First-principles data

- Mo2W5Ta (Pm), neutral W-site vacancy (next to 1 Mo, 1 Ta and 6 W), supercell of 32 atoms: r2SCAN density of states within about 0.4 eV of the Fermi energy 0.492 states/eV per atom
- C40 TaSi2 (P6222): PBEsol density of states within about 0.4 eV of the Fermi energy 0.311 states/eV per atom
- C15 Ni2Sc: r2SCAN density of states within about 0.4 eV of the Fermi energy 0.767 states/eV per atom
- SnGe (Imm2), As substituting for Ge (site 2 of 5), 20% As: LDA density of states within about 0.4 eV of the Fermi energy 0.281 states/eV per atom
- IrCr3 (Pm-3n): rev-vdW-DF2 density of states within about 0.4 eV of the Fermi energy 1.404 states/eV per atom
- InCdSc6 (P-6m2), Ta incorporated on the Sc sublattice (site 2 of 2), on 1 of 18 sublattice sites: r2SCAN (remark: doubtful: the average over energy may be far from the value at the Fermi level itself, and can even change the other way) density of states within about 0.4 eV of the Fermi energy 1.189 states/eV per atom
- ZrNi4Zn (F-43m), Nb substituting for Zr, 1 in 4: PBE density of states within about 0.4 eV of the Fermi energy 0.726 states/eV per atom
- tetragonal rutile VO2, neutral O-site vacancy, supercell of 24 atoms: PBEsol density of states within about 0.4 eV of the Fermi energy 0.570 states/eV per atom, spin polarization P close to the Fermi level 48.88 %, total magnetization of the cell 8.044 μ_B, largest atomic spin magnetic moment 1.327 μ_B
- Ga3InTe4 (P3m1), Sn incorporated on the In sublattice, on 1 of 4 sublattice sites: LDA density of states within about 0.4 eV of the Fermi energy 0.109 states/eV per atom
- Nb2CN (P-6m2), Cl incorporated on the C sublattice, on 1 of 12 sublattice sites: r2SCAN density of states within about 0.4 eV of the Fermi energy 0.432 states/eV per atom
- Al2Cu3Ni3 (P-4m2): r2SCAN density of states within about 0.4 eV of the Fermi energy 0.361 states/eV per atom
- Al6Cu3IrRu4 (Amm2), Sn incorporated on the Al sublattice (site 2 of 6), doped with 16.7% tin: optB88-vdW density of states within about 0.4 eV of the Fermi energy 0.529 states/eV per atom